First-principles data

At the r2SCAN+U level, CoPa2O6 [Pbcn] shows a density of 9.22 g/cm³ and an energy above competing phases of -34 meV/atom.
At the DFT-r2SCAN level, MnCuGd2O6 [P21/c] shows a calculated least direct gap of 0.61 eV.
According to DFT-r2SCAN, AgLi2O2 [C2/m] has a volume of 10 Å³ per atom.
According to a test of r2SCAN's magnetic order (no splitting calculated), NaMn2HO2 [Imm2] has a mean altermagnetic splitting in HSE06 of 0.000 eV.